{"formula": "ferroelectric lithium niobate", "sg": "No. 161", "case": "S_O center", "xc": "HSE", "remark": "a less sure level; the host's gap is unsure", "transition level above valence band (+2/0) [eV]": 2.80, "transition level below conduction band (+2/0) [eV]": 2.43}